interstitial O in non-crystalline Ga$_{2}$O$_{3}$, charge 0, as a peroxide ion, with O bonded to Ga at 1.95 Å, Ga at 2.01 Å, and O bonded to Ga at 2.02 Å, Ga at 2.13 Å by r2SCAN (remark: a learned potential made the glass) => O-O bond length 1.478 Å, highest harmonic wavenumber of the defect's atoms, with the host held 873 cm-1, mean Bader charge of that O -0.71 e
alpha-germanium selenide in Pnma, orthorhombic, Cl-on-Se substitution by HSE06 => distance from the Cl atom to its nearest neighbour, Ge (charge +1) 2.49 Å, displacement of the Cl atom from the lattice site (charge +1) 0.23 Å, distance from the Cl atom to its nearest neighbour, Ge (charge -1) 2.37 Å, displacement of the Cl atom from the lattice site (charge -1) 0.20 Å
α-cristobalite SiO$_{2}$(101) surface with 4.9 NH$_{2}$/nm², band of the antisymmetric N-H stretch of weakly hydrogen-bonded NH2 bonded to Si (8 modes per cell), cell area 1.6 nm² by r2SCAN+rVV10 (remark: such values missed their lab check in r2SCAN+rVV10; one of several forms of this termination) => harmonic wavenumber (intensity-weighted mean) 3597 cm-1, harmonic wavenumber with D in place of H 2645 cm-1
a-Si$_{3}$N$_{4}$ with an areal density of 4.3 per nm² for NH$_{2}$ and 4.3 per nm² for NH, MoCl5 adsorbed on a full inhibitor layer of CF3COOH (bound by CF3COOH + NH2* → C2O2F3* + NH3; 3.4 per nm²), 1.16 nm² supercell by rev-vdW-DF2//r2SCAN+rVV10 (remark: not checked against measurements; one patch of a glass that a learned potential made; the slab has a lower form) => molecular adsorption energy (negative if bound) -0.50 eV
calcium- and zirconium-codoped wurtzite AlN, with 16.7% and 16.7% of cation sites occupied, respectively, (0001) thin film under -3% biaxial strain, one quasirandom Al$_{32}$Ca$_{8}$Zr$_{8}$N$_{48}$ supercell by LDA (remark: the same calculation in r2SCAN+rVV10 missed its lab check) => optical permittivity perpendicular to c 5.59, optical permittivity along c 5.76
a-HfO$_{2}$ with an OH site density of 6.7 sites/nm², reaction O-H* + RuCpEt(CO)2 → O-Ru(C5H5)(CO)2* + C2H6 (RuCpEt(CO)2 = dicarbonyl(cyclopentadienyl)(ethyl)ruthenium), 1.19 nm² supercell by r2SCAN+rVV10 (remark: this method missed its lab check on barriers; one patch of a glass that a learned potential made) => activation barrier (from the adsorbed state) 1.77 eV, transition-state energy (relative to the separated reactants) 0.71 eV
Ir in Fm-3m, Ag on Ir's site at the top of the slip by 1/6[11-2] on (111) by r2SCAN => Bader charge of Ag (on the site nearest the fault plane) 0.19 e, distance from Ag to its nearest atom (on the site nearest the fault plane) 2.717 Å, Bader charge of Ag (far from the fault) 0.20 e, distance from Ag to its nearest atom (far from the fault) 2.755 Å, relaxation volume (far from the fault) 2.3 Å³
gaseous ZrCl(OMe)2, name: chlorodimethoxozirconium by B2GP-PLYP-D3(BJ)//ωB97X-D3(BJ) (remark: not checked against measurements) => vertical ionization energy 6.63 eV, adiabatic ionization energy 6.42 eV, vertical electron affinity 0.51 eV, adiabatic electron affinity 0.57 eV, anion vertical detachment energy 0.59 eV